Computed values

adsorbate-free InP(001) in the 2×4 mixed-dimer structure, reaction GaCl3(g) → GaCl2* + Cl* (dissociative adsorption; GaCl2 goes to the P atom and Cl to the In atom) at the two atoms of one dimer (bare In and bare P), in-plane supercell area 2.77 nm² | r2SCAN+rVV10 (remark: the saddle may be that of another motion) | d(Ga–P) at the TS (bond formed) 2.24 angstrom | d(Cl–In) at the TS (bond formed) 2.39 angstrom | TS bond length of the Ga–Cl bond that is cleaved 3.98 angstrom | lower bound on the imaginary vibrational wavenumber of the transition state 18 cm^-1